DFT results

Calculations on an ordered monolayer of the phosphonic acid C18H39O3P (R-PO(OH)2 → RPO3* + H2, R = octadecyl) on bare Al(111) substrate (1-molecule cell, 4.84 molecules/nm²) with rev-vdW-DF2 (remark: this kind of calculation missed its lab check; such tilts were far too large; the molecules pull a cation off the surface, and may etch it) yield a chain tilt angle from the surface normal of 34 deg.